Computed values

| compound | symmetry | case | theory | typical distance from Ag to the nearest Ag [Å] | typical distance from Ag to the nearest Al [Å] | typical distance from Ag to the nearest Ni [Å] | typical distance from Al to the nearest Al [Å] | typical distance from Al to the nearest Ni [Å] | typical distance from Ni to the nearest Ni [Å] |
|---|---|---|---|---|---|---|---|---|---|
| cubic nickel monoaluminide (NiAl) | #221 | randomly distributed Ag_Al substitutional defects, defect-to-lattice-site ratio 2.8:100, corresponding to 6% of the aluminum positions | DFT-PBEsol | 4.54 | 2.78 | 2.57 | 2.84 | 2.45 | 2.78 |